Within rev-vdW-DF2, Mo(NH)I_ads + H_ads → Mo(NH)_ads + HI_ads on Mo$_2$N(001) (β phase, Mo/N-terminated) (remark: this method puts whole depositions too far uphill; the program warned about an electronic state) is found to have a reaction energy with each species adsorbed separately of 2.62 eV. Within optB88-vdW//r2SCAN+rVV10, the reaction Si(nBu)(OH)3 → C4H11O3Si* + H* (by O-H scission; Si(nBu)(OH)3 = butyltrihydroxysilane) on OH-terminated amorphous Al$_2$O$_3$ (7.2 OH nm⁻²) (supercell area of 1.11 nm²) (remark: not checked against measurements; one patch of a glass that a learned potential made; the slab has a lower form) is found to have a ΔE$_r$ for forming the adsorbed products from the non-interacting reactants of -1.65 eV.